rev-vdW-DF2 run on the reaction H2O2* → 2 OH* on Ir(111) precovered with 9.7 O per nm², 1.03 nm² cell (remark: a structure isn't fully relaxed; the layer rearranges into a higher form than its reference, and a lower one may exist; the search may have missed a lower arrangement of the layer) finished: transition-state O–O bond length for the bond being broken = 1.87 Å, TS imaginary mode frequency with a frozen slab (absolute value) = 157 cm⁻¹, transition-state net Bader charge of the adsorbate = -0.26 e, ZPVE correction to the forward barrier height = -0.07 eV